Calculated properties

Crystal & Case & Functional & Remark & Result \\
\hline
c-Si & nearest-neighbor Al_{Si}–Fe_{i} pair, charge 0, spin 3/2, about Cs symmetry, nucleus: Fe with 9 Si at 2.45 to 2.80 Å and 1 Al at 2.46 Å, part of the defect and with the most spin & HSE06 & transition-metal guests' couplings missed their lab check; the orbital term is left out, and may be large & ⁵⁷Fe hyperfine principal value of smallest magnitude -10.3 MHz; ⁵⁷Fe hyperfine coupling constant A2 (principal values A1, A2, A3 in order of magnitude) -16.5 MHz; largest-magnitude principal value of the ⁵⁷Fe hyperfine tensor -17.6 MHz; core contribution to A_iso(⁵⁷Fe) -30.0 MHz \\
aqueous half-reaction [Ru(H2PO4)(H2O)5]²⁺ + e⁻ ⇌ [Ru(H2PO4)(H2O)5]⁺ & ligand, in any protonation state: phosphate & ωB97M-V/C-PCM//B3LYP-D4 with no outer waters and a literature proton hydration energy & the same calculation in ωB97M-V/SMD missed its lab check & standard reduction potential vs. SHE 1.15 V \\